First-principles data

## monoclinic HfO2 (P21/c), La on Hf's site next to Ta on Hf's site, in its lowest form at each charge
DD-r2SCAN results
remark: not checked against measurements
relaxation volume (charge +1, Fermi level at the valence band top): 9.8 Å³
relaxation volume (charge +1, Fermi level at the conduction band bottom): 11.0 Å³

## monoclinic zirconium(IV) oxide, Cl_O-Sc_Zr associate, ground-state structure at each charge state q
DD-r2SCAN results
remark: not checked against measurements
relaxation volume (charge +2, Fermi level at the valence band top): 5.1 Å³
relaxation volume (charge +2, Fermi level at the conduction band bottom): 5.8 Å³
slope of the formation energy with tensile biaxial strain in the (001) plane (charge +2, Fermi level at the valence band top): -114 meV/%
slope of the formation energy with tensile strain under uniaxial stress along [100] (charge +2, Fermi level at the valence band top): 3 meV/%

## wurtzite GaN (P63mc), Fe on Ga's site next to P on N's site, in its lowest form at each charge
r2SCAN results
remark: not checked against measurements
relaxation volume (charge +1, Fermi level at the valence band top): 13.0 Å³
relaxation volume (charge +1, Fermi level at the conduction band bottom): 18.7 Å³
slope of the formation energy with tensile biaxial strain in the (001) plane (charge +1, Fermi level at the valence band top): -360 meV/%
slope of the formation energy with tensile strain under uniaxial stress along [100] (charge +1, Fermi level at the valence band top): -122 meV/%